Calculated properties

When Nb2Ta2SiC2 (R3m) (ordered, space group R3m, 14% unlike pairs) is calculated with r2SCAN, the density is 10.15 g/cm³, the average distance from each atom to its closest neighbor is 2.260 Å, the a is 3.121 Å and the c is 69.75 Å.
When Ru4Ti3 (I4/mmm) is calculated with PBEsol, the average DOS within approximately ±0.2 eV of the Fermi level is 1.027 states/eV per atom.